non-crystalline titanium tantalum oxide (Ta/(Ti+Ta) = 0.45) by r2SCAN+rVV10 (remark: a learned potential made the glass; this method failed its lab check; its conductivities tend to be low) -> Allen-Feldman thermal conductivity at 600 K 1.01 W/(m K)
amorphous Hf74Ge26 oxide by r2SCAN+rVV10 (remark: a learned potential made the glass; this method failed its lab check; its conductivities tend to be low) -> Allen-Feldman thermal conductivity at 600 K 0.908 W/(m K)
amorphous Sb5Se48Te47 by r2SCAN+rVV10 (remark: a learned potential made the glass; this method failed its lab check; its conductivities tend to be low) -> Allen-Feldman thermal conductivity at 600 K 0.146 W/(m K)
non-crystalline Te-Sb-In (12 at.% Sb and 11 at.% In, balance Te) by r2SCAN+rVV10 (remark: a learned potential made the glass; this method failed its lab check; its conductivities tend to be low) -> Allen-Feldman thermal conductivity at 100 K 0.138 W/(m K), Allen-Feldman thermal conductivity at 150 K 0.143 W/(m K), Allen-Feldman thermal conductivity at 200 K 0.145 W/(m K), Allen-Feldman thermal conductivity at 250 K 0.146 W/(m K), Allen-Feldman thermal conductivity at 400 K 0.147 W/(m K), Allen-Feldman thermal conductivity at 500 K 0.147 W/(m K)
non-crystalline SiC1.128 (2.406 g/cc) by r2SCAN+rVV10 (remark: a learned potential made the glass; the glass is under strong stress; this method failed its lab check; its conductivities tend to be low) -> Allen-Feldman thermal conductivity at 600 K 1.31 W/(m K)
non-crystalline zinc aluminum silicon tin oxide (Al/(Zn+Al+Si+Sn) = 0.14, Si/(Zn+Al+Si+Sn) = 0.13, Sn/(Zn+Al+Si+Sn) = 0.08) by r2SCAN+rVV10 (remark: a learned potential made the glass; this method failed its lab check; its conductivities tend to be low) -> Allen-Feldman thermal conductivity at 100 K 0.428 W/(m K), Allen-Feldman thermal conductivity at 150 K 0.555 W/(m K), Allen-Feldman thermal conductivity at 200 K 0.638 W/(m K), Allen-Feldman thermal conductivity at 250 K 0.694 W/(m K), Allen-Feldman thermal conductivity at 400 K 0.783 W/(m K), Allen-Feldman thermal conductivity at 500 K 0.810 W/(m K)
amorphous Zr63Ta20La17 oxide by r2SCAN+rVV10 (remark: a learned potential made the glass; this method failed its lab check; its conductivities tend to be low) -> Allen-Feldman thermal conductivity at 100 K 0.424 W/(m K), Allen-Feldman thermal conductivity at 150 K 0.593 W/(m K), Allen-Feldman thermal conductivity at 200 K 0.716 W/(m K), Allen-Feldman thermal conductivity at 250 K 0.803 W/(m K), Allen-Feldman thermal conductivity at 400 K 0.940 W/(m K), Allen-Feldman thermal conductivity at 500 K 0.982 W/(m K)
amorphous In56Sn20Mg19Si5 oxide by r2SCAN+rVV10 (remark: a learned potential made the glass; this method failed its lab check; its conductivities tend to be low) -> Allen-Feldman thermal conductivity at 600 K 0.878 W/(m K)
non-crystalline Se-Te-As (45 at.% Te and 5 at.% As, balance Se) by r2SCAN+rVV10 (remark: a learned potential made the glass; this method failed its lab check; its conductivities tend to be low) -> Allen-Feldman thermal conductivity at 600 K 0.139 W/(m K)
non-crystalline Se-As-Ge (35 at.% As and 15 at.% Ge, balance Se) by r2SCAN+rVV10 (remark: a learned potential made the glass; this method failed its lab check; its conductivities tend to be low) -> Allen-Feldman thermal conductivity at 100 K 0.137 W/(m K), Allen-Feldman thermal conductivity at 150 K 0.146 W/(m K), Allen-Feldman thermal conductivity at 200 K 0.150 W/(m K), Allen-Feldman thermal conductivity at 250 K 0.152 W/(m K), Allen-Feldman thermal conductivity at 400 K 0.154 W/(m K), Allen-Feldman thermal conductivity at 500 K 0.155 W/(m K)
amorphous Al62La38 oxide by r2SCAN+rVV10 (remark: a learned potential made the glass; this method failed its lab check; its conductivities tend to be low) -> Allen-Feldman thermal conductivity at 100 K 0.398 W/(m K), Allen-Feldman thermal conductivity at 150 K 0.571 W/(m K), Allen-Feldman thermal conductivity at 200 K 0.698 W/(m K), Allen-Feldman thermal conductivity at 250 K 0.788 W/(m K), Allen-Feldman thermal conductivity at 400 K 0.936 W/(m K), Allen-Feldman thermal conductivity at 500 K 0.982 W/(m K)
non-crystalline SiC5.667 (2.808 g/cc) by r2SCAN+rVV10 (remark: a learned potential made the glass; this method failed its lab check; its conductivities tend to be low) -> Allen-Feldman thermal conductivity at 100 K 0.432 W/(m K), Allen-Feldman thermal conductivity at 150 K 0.752 W/(m K), Allen-Feldman thermal conductivity at 200 K 1.04 W/(m K), Allen-Feldman thermal conductivity at 250 K 1.28 W/(m K), Allen-Feldman thermal conductivity at 400 K 1.74 W/(m K), Allen-Feldman thermal conductivity at 500 K 1.91 W/(m K)
amorphous Nb40Ta30Ti30 oxide by r2SCAN+rVV10 (remark: a learned potential made the glass; this method failed its lab check; its conductivities tend to be low) -> Allen-Feldman thermal conductivity at 600 K 0.958 W/(m K)
non-crystalline Sb-Ge-Te-Se (25 at.% Ge, 16 at.% Te and 14 at.% Se, balance Sb) by r2SCAN+rVV10 (remark: a learned potential made the glass; this method failed its lab check; its conductivities tend to be low) -> Allen-Feldman thermal conductivity at 100 K 0.149 W/(m K), Allen-Feldman thermal conductivity at 150 K 0.155 W/(m K), Allen-Feldman thermal conductivity at 200 K 0.158 W/(m K), Allen-Feldman thermal conductivity at 250 K 0.159 W/(m K), Allen-Feldman thermal conductivity at 400 K 0.160 W/(m K), Allen-Feldman thermal conductivity at 500 K 0.161 W/(m K)
amorphous Hf33La26Al24Y17 oxide by r2SCAN+rVV10 (remark: a learned potential made the glass; this method failed its lab check; its conductivities tend to be low) -> Allen-Feldman thermal conductivity at 100 K 0.398 W/(m K), Allen-Feldman thermal conductivity at 150 K 0.548 W/(m K), Allen-Feldman thermal conductivity at 200 K 0.657 W/(m K), Allen-Feldman thermal conductivity at 250 K 0.735 W/(m K), Allen-Feldman thermal conductivity at 400 K 0.857 W/(m K), Allen-Feldman thermal conductivity at 500 K 0.895 W/(m K)
non-crystalline Se-Ge-Sb (31 at.% Ge and 14 at.% Sb, balance Se) by r2SCAN+rVV10 (remark: a learned potential made the glass; this method failed its lab check; its conductivities tend to be low) -> Allen-Feldman thermal conductivity at 600 K 0.183 W/(m K)
amorphous In38Sn36Zn26 oxide by r2SCAN+rVV10 (remark: a learned potential made the glass; this method failed its lab check; its conductivities tend to be low) -> Allen-Feldman thermal conductivity at 100 K 0.442 W/(m K), Allen-Feldman thermal conductivity at 150 K 0.582 W/(m K), Allen-Feldman thermal conductivity at 200 K 0.679 W/(m K), Allen-Feldman thermal conductivity at 250 K 0.745 W/(m K), Allen-Feldman thermal conductivity at 400 K 0.848 W/(m K), Allen-Feldman thermal conductivity at 500 K 0.878 W/(m K)
amorphous Ge33Sb20Se47 by r2SCAN+rVV10 (remark: a learned potential made the glass; this method failed its lab check; its conductivities tend to be low) -> Allen-Feldman thermal conductivity at 100 K 0.161 W/(m K), Allen-Feldman thermal conductivity at 150 K 0.171 W/(m K), Allen-Feldman thermal conductivity at 200 K 0.175 W/(m K), Allen-Feldman thermal conductivity at 250 K 0.177 W/(m K), Allen-Feldman thermal conductivity at 400 K 0.179 W/(m K), Allen-Feldman thermal conductivity at 500 K 0.180 W/(m K)
non-crystalline Se-Ge (14 at.% Ge, balance Se) by r2SCAN+rVV10 (remark: a learned potential made the glass; this method failed its lab check; its conductivities tend to be low) -> Allen-Feldman thermal conductivity at 600 K 0.130 W/(m K)
non-crystalline hafnium aluminum zirconium oxide (Al/(Hf+Al+Zr) = 0.19, Zr/(Hf+Al+Zr) = 0.1) by r2SCAN+rVV10 (remark: a learned potential made the glass; this method failed its lab check; its conductivities tend to be low) -> Allen-Feldman thermal conductivity at 100 K 0.391 W/(m K), Allen-Feldman thermal conductivity at 150 K 0.554 W/(m K), Allen-Feldman thermal conductivity at 200 K 0.681 W/(m K), Allen-Feldman thermal conductivity at 250 K 0.775 W/(m K), Allen-Feldman thermal conductivity at 400 K 0.932 W/(m K), Allen-Feldman thermal conductivity at 500 K 0.982 W/(m K)
non-crystalline SiAlON (27.7 at.% Si, 14.3 at.% Al, 20.3 at.% O and 37.7 at.% N) by r2SCAN+rVV10 (remark: a learned potential made the glass; this method failed its lab check; its conductivities tend to be low) -> Allen-Feldman thermal conductivity at 600 K 1.69 W/(m K)
non-crystalline aluminum zinc oxide (Zn/(Al+Zn) = 0.36) by r2SCAN+rVV10 (remark: a learned potential made the glass; this method failed its lab check; its conductivities tend to be low) -> Allen-Feldman thermal conductivity at 100 K 0.456 W/(m K), Allen-Feldman thermal conductivity at 150 K 0.663 W/(m K), Allen-Feldman thermal conductivity at 200 K 0.815 W/(m K), Allen-Feldman thermal conductivity at 250 K 0.925 W/(m K), Allen-Feldman thermal conductivity at 400 K 1.11 W/(m K), Allen-Feldman thermal conductivity at 500 K 1.17 W/(m K)
non-crystalline SiLaZrON (19.8 at.% Si, 11.7 at.% La, 7.4 at.% Zr, 39.8 at.% O and 21.4 at.% N) by r2SCAN+rVV10 (remark: a learned potential made the glass; this method failed its lab check; its conductivities tend to be low) -> Allen-Feldman thermal conductivity at 600 K 0.860 W/(m K)
non-crystalline Si-Ge-O (cation ratio Si:Ge = 56:44) by r2SCAN+rVV10 (remark: a learned potential made the glass; the cells have voids; this method failed its lab check; its conductivities tend to be low) -> Allen-Feldman thermal conductivity at 600 K 0.799 W/(m K)
non-crystalline SiB0.124 (2.244 g/cc) by r2SCAN+rVV10 (remark: a learned potential made the glass; this method failed its lab check; its conductivities tend to be low) -> Allen-Feldman thermal conductivity at 100 K 0.459 W/(m K), Allen-Feldman thermal conductivity at 150 K 0.605 W/(m K), Allen-Feldman thermal conductivity at 200 K 0.687 W/(m K), Allen-Feldman thermal conductivity at 250 K 0.735 W/(m K), Allen-Feldman thermal conductivity at 400 K 0.797 W/(m K), Allen-Feldman thermal conductivity at 500 K 0.814 W/(m K)
non-crystalline Te-Se-Sb (39 at.% Se and 12 at.% Sb, balance Te) by r2SCAN+rVV10 (remark: a learned potential made the glass; this method failed its lab check; its conductivities tend to be low) -> Allen-Feldman thermal conductivity at 600 K 0.144 W/(m K)
non-crystalline SiAlZrON (32.1 at.% Si, 4.9 at.% Al, 3.7 at.% Zr, 20.2 at.% O and 39.2 at.% N) by r2SCAN+rVV10 (remark: a learned potential made the glass; this method failed its lab check; its conductivities tend to be low) -> Allen-Feldman thermal conductivity at 600 K 1.46 W/(m K)
amorphous As27S73 by r2SCAN+rVV10 (remark: a learned potential made the glass; this method failed its lab check; its conductivities tend to be low) -> Allen-Feldman thermal conductivity at 100 K 0.150 W/(m K), Allen-Feldman thermal conductivity at 150 K 0.163 W/(m K), Allen-Feldman thermal conductivity at 200 K 0.169 W/(m K), Allen-Feldman thermal conductivity at 250 K 0.173 W/(m K), Allen-Feldman thermal conductivity at 400 K 0.177 W/(m K), Allen-Feldman thermal conductivity at 500 K 0.178 W/(m K)
non-crystalline Te-As-Ge-Si (30 at.% As, 11 at.% Ge and 11 at.% Si, balance Te) by r2SCAN+rVV10 (remark: a learned potential made the glass; this method failed its lab check; its conductivities tend to be low) -> Allen-Feldman thermal conductivity at 100 K 0.119 W/(m K), Allen-Feldman thermal conductivity at 150 K 0.124 W/(m K), Allen-Feldman thermal conductivity at 200 K 0.126 W/(m K), Allen-Feldman thermal conductivity at 250 K 0.127 W/(m K), Allen-Feldman thermal conductivity at 400 K 0.129 W/(m K), Allen-Feldman thermal conductivity at 500 K 0.129 W/(m K)
non-crystalline SiC0.695 (2.474 g/cc) by r2SCAN+rVV10 (remark: a learned potential made the glass; this method failed its lab check; its conductivities tend to be low) -> Allen-Feldman thermal conductivity at 600 K 1.09 W/(m K)
non-crystalline silicon aluminum oxide (Al/(Si+Al) = 0.45) by r2SCAN+rVV10 (remark: a learned potential made the glass; this method failed its lab check; its conductivities tend to be low) -> Allen-Feldman thermal conductivity at 100 K 0.452 W/(m K), Allen-Feldman thermal conductivity at 150 K 0.660 W/(m K), Allen-Feldman thermal conductivity at 200 K 0.811 W/(m K), Allen-Feldman thermal conductivity at 250 K 0.922 W/(m K), Allen-Feldman thermal conductivity at 400 K 1.12 W/(m K), Allen-Feldman thermal conductivity at 500 K 1.18 W/(m K)
non-crystalline SiCaON (29.7 at.% Si, 14 at.% Ca, 22.6 at.% O and 33.8 at.% N) by r2SCAN+rVV10 (remark: a learned potential made the glass; this method failed its lab check; its conductivities tend to be low) -> Allen-Feldman thermal conductivity at 600 K 1.21 W/(m K)